formula, space group, system, theory, result
monoclinic Mg2Cd4Se2S3Te, Cm, -, evGW@r²SCAN, computed minimum direct band gap 2.448 eV
tetragonal CuGa2Te4, I-42m, input structure in space group I-42m, r²SCAN+SOC, atomic volume 29.5 A^3/atom
Co4NiCu3, R-3m, -, DFT (r2SCAN), net spin moment 0.96 μB/atom
tetragonal Rh3Cu2Ag2, I4/mmm, -, DFT (r2SCAN), D(E) averaged from about 0.4 eV below to about 0.4 eV above EF 0.827 states/eV per atom; spin polarization near EF -16.72 %; largest local spin magnetic moment μ_spin 0.780 Bohr magnetons; total energy with respect to the Cmcm-ordered phase -18.21 meV atom⁻¹
monoclinic Rh3Cu7, Cm, -, DFT (r2SCAN), atomic volume 12.3 A^3/atom
tetragonal ScIrCoB2, I-4m2, -, hybrid DFT (HSE06), elastic tensor component C33 284.0 GPa; elastic tensor component C44 123.9 GPa; ν_VRH 0.223; aggregate compressional wave velocity VP 6.320 km s⁻¹; transverse sound velocity vt of the polycrystalline aggregate 3.775 km s⁻¹; Debye temperature (elastic) 555.8 K
trigonal Ni2In3, P-3m1, -1.5% axial strain in the [11-20] direction, SevenNet-0 (machine-learned potential), strain-induced change in total energy 0.679 meV atom⁻¹; applied uniaxial stress (σ > 0 for tension) -0.771 GPa
monoclinic Pb2MgZnS4, Pm, -, DFT-PBEsol, atomic volume 26.4 A^3/atom
tetragonal Fe2Rh5Pt, I4/mmm, -, PET-OMat-S (machine-learned potential), atomic volume 13.4 A^3/atom
tetragonal MoNi2Ag, P4/mmm, fixed MoNi2Zn cell, DFT (r2SCAN), D(E) averaged from about 0.2 eV below to about 0.2 eV above EF 0.600 states/eV per atom; ⟨vF⟩ 4.832 10⁵ m/s
triclinic C9H8INO2S, P-1, at 1.5 GPa, rVV10, softest optical mode frequency at q = 0 (negative if unstable) 45.85 1/cm
Cd4STe3, R3m, -, hybrid DFT (HSE06), computed Eg 1.10 eV
cubic KYHfTiO6, F-43m, at 2 GPa, vdW-DF, harmonic mean of the directional hole effective masses 1.242 mₑ
rhombohedral Ag2TeBr6, R-3, -, RS-DDH, computed minimum direct band gap 2.989 eV
rhombohedral Cu6Ge, R-3m, at 4 GPa, DFT (r2SCAN), atomic volume 11.7 A^3/atom
monoclinic GeIBr2, C2/m, -, rev-vdW-DF2, ΔEf -0.72 eV/atom
tetragonal LaYO2Te, I4mm, -, r²SCAN+rVV10, harmonic mean of the directional hole effective masses 0.489 mₑ
tetragonal NbSbO5, P4/nmm, -, DFT (r2SCAN), elastic tensor component C33 124.4 GPa; elastic tensor component C44 41.42 GPa; ν_VRH 0.314; aggregate compressional wave velocity VP 5.655 km s⁻¹; transverse sound velocity vt of the polycrystalline aggregate 2.943 km s⁻¹; Debye temperature (elastic) 405.0 K
IrAg7, Fm-3m, at 3 GPa, CHGNet 0.3.0 (machine-learned potential), atomic volume 17.0 A^3/atom
tetragonal Ca3NdPd4, P4/mmm, -, MACE-MPA-0 (machine-learned potential), atomic volume 22.5 A^3/atom
monoclinic CaUSi4, C2/c, -, SevenNet-0 (machine-learned potential), G_VRH 25.73 GPa; Young's modulus E in the Hill approximation 69.69 GPa; highest Γ-point phonon frequency of the simulation cell 389.9 1/cm; total energy with respect to the Pmma-ordered phase -0.617 meV atom⁻¹; ν_VRH 0.354; aggregate compressional wave velocity VP 4.496 km s⁻¹
TiFeCoAl, F-43m, -, AM05, ΔEf -0.60 eV/atom
Ag2Zn2AlGaSe6, P1, -1.5% uniaxial strain along [010], r²SCAN+D3(BJ), atomic volume 23.6 A^3/atom
cubic MoMnRuZn, F-43m, -, DFT-PBEsol, atomic volume 13.2 A^3/atom